First-principles data

| crystal | space group | case | method | remark | result |
|---|---|---|---|---|---|
| MgCd4Zn3S8 | Pm | - | RS-DDH | - | theoretical widest gap near the Fermi level 2.760 eV; theoretical gap between filled and empty levels 2.760 eV |
| Cd4Zn3S4Se3 | R3m, #160 | neutral Zn self-interstitial, 42-atom supercell | LDA | doubtful | theoretical widest gap near the Fermi level 0.230 eV |
| NaSr2RuO6 | P21/c, #14 | neutral Ru on the Na site, 40-atom supercell | HSE06 | - | theoretical widest gap near the Fermi level 1.344 eV; theoretical gap between filled and empty levels 1.344 eV; net spin moment of the cell 11 μB; largest spin moment on one atom 1.773 μB |
| K2SrCd2O4 | C2/m, #12 | neutral Sr on the Cd site, 27-atom supercell | HSE06 | - | theoretical widest gap near the Fermi level 2.623 eV; theoretical gap between filled and empty levels 2.623 eV |